Task: estimate the r²SCAN-D4/SMD//B3LYP-D4 result for the aqueous cleavage of the Si-O bond of Si(OH)2-O in the ring Si(OH)2O(SiH2O)2 (a cluster model of strained SiO2) by water (associative pathway in pure water, 3 extra explicit H2O) (remark: this method missed its lab check).
Answer: largest free energy barrier at 25 °C measured from the reactants or any preceding minimum 68.4 kJ mol⁻¹ and log10 of the pseudo-first-order Eyring rate constant per bond in s⁻¹ at 25 °C in pure water 0.8

Task: estimate the ωB97M-V/SMD//B3LYP-D4 result for Ti–N bond cleavage in Ti(OH)₃-NHTi(OH)₃ (a cluster model of an oxidized titanium nitride surface) by HCl in aqueous solution (via initial addition of the incoming ligand to the metal, 1 M etchant as a preformed complex, 3 added explicit waters) (remark: this method missed its lab check; the metal has fewer neighbors than in many solids, so may react far more easily than its film; the metal may hold too few waters; ωB97M-V's barriers on metals are below measured ones; forms with a further bridge, which can be much lower, were left out).
Answer: largest free energy barrier at 25 °C measured from the reactants or any preceding minimum 16.8 kJ mol⁻¹ and log10 of the per-bond transition state theory rate in s⁻¹ at 25 °C with 1 M preformed etchant complex 9.9